Formula	Space group	Case	Method	Result
AsPd2Rh2Sb	P4mm, #99	-2% uniaxial strain along [110]	r2SCAN+SOC	density of states within about 0.2 eV of the Fermi level 0.148 states/eV per atom
quartz (O2Si)	P3221, #154	+3% shear strain between [0001] and [11-20]	BKS (force field)	energy relative to the unstrained cell 1.792 meV/atom; shear stress 1.509 GPa
Pt2S2SeTe	P1	P1 order with 58% unlike pairs	r2SCAN+rVV10	density of states within about 0.4 eV of the Fermi level 0.226 states/eV per atom
MgPb2S4Zn	Pmmm, #47	-	OFR2	density of states within about 0.2 eV of the Fermi level 0.137 states/eV per atom